DFT results

scalar-relativistic r²SCAN gives an isolated pair of neutral Lu atoms (lowest electronic state found, spin-unrestricted) a net number of unpaired electrons at 1.5 Å of 4, a net number of unpaired electrons at 1.6 Å of 4, a net number of unpaired electrons at 1.8 Å of 4, a net number of unpaired electrons at 2 Å of 0.00 and a net number of unpaired electrons at 2.4 Å of 4. scalar-relativistic PBE0 predicts that an isolated pair of neutral Tc and Re atoms (lowest electronic state found, spin-unrestricted) (remark: unlike r2SCAN's) has a net number of unpaired electrons at 0.6 Å of 2.